## monoclinic zirconium dioxide, Ga_{Zr}-Hf_{Zr} associate, charge 0, spin 1/2, about C1 symmetry, nucleus: Zr with 7 O at 2.03 to 2.28 Å, 2.28 Å from the atom with the most spin
PBEsol on HSE06 geometries results
remark: a lower, rearranged state exists; the sign means little, as η is near 1
quadrupole coupling eQVzz/h of ⁹¹Zr: -21.1 MHz

## HfZrO4 (HZO) in Pc, no. 7, Zn_{Hf}, polar orthorhombic phase, Hf and Zr in alternate (001) planes, charge -1, spin 1/2, about C1 symmetry, nucleus: Zr with 7 O at 2.01 to 2.28 Å, 2.28 Å from the atom with the most spin
PBEsol on HSE06 geometries results
remark: this charge is never the stable one
quadrupole coupling eQVzz/h of ⁹¹Zr: -31.1 MHz
net spin on the atom (in its Voronoi cell): -0.009 electrons